With TPSS, we obtain for ZrSi7C8 [Pm] (remark: doubtful) a m_e* of 0.47 m_e.
With GLLB-SC, we obtain for orthorhombic In2AlP2As [Imm2, orthorhombic] (-3% uniaxial strain along [010], other dimensions held) a m_e* of 0.12 m_e.
With WC, we obtain for tetragonal SrSc2Si2 [P4mm, tetragonal] (remark: doubtful) a m_e* of 2.28 m_e.
With DFT (PBE), we obtain for CsAgF2 [R-3m] a m_e* of 0.47 m_e.
Calculations on trigonal In3GaSe2S2 [P3m1, trigonal] (+1.5% biaxial strain in the (0001) plane) with r2SCAN+D3(BJ) yield a m_e* of 0.15 m_e.
With DFT (PBEsol), we obtain for InAlGa2S6 [Cm] (+1.5% uniaxial strain along [010]) a m_e* of 0.17 m_e.
Calculations on ZnSnO2 [P4mm] with DFT (LDA) (remark: doubtful) yield a m_e* of 0.33 m_e.
Calculations on rhombohedral ordered Mg0.4Zn0.6S [R3m, rhombohedral] (-1.5% biaxial strain in the (0001) plane) with DFT (PBE) yield a m_e* of 0.20 m_e.